SrPO$_{3}$F (strontium monofluorophosphate) (P2$_{1}$/c, no. 14), neutral Sr vacancy ($\mathrm{V_{Sr}}$), 24-atom cell by DFT (PBEsol) => calculated widest band gap in the vicinity of the Fermi level 5.541 eV, calculated energy gap between occupied and unoccupied states 0.000 eV